Calculated properties

* bare GaN(10-10) slab, etch step CCl4(g) → CCl3 (on 2 Ga) + Cl (on 1 Ga), where the CCl3 is held only through its Cl, with no bond from its C to the surface (CCl4 breaking its C-Cl bond), 0.99 nm² cell: r2SCAN+rVV10 (remark: a structure isn't fully relaxed) Cl-C distance at the transition state (a bond that the reaction breaks) 2.61 Å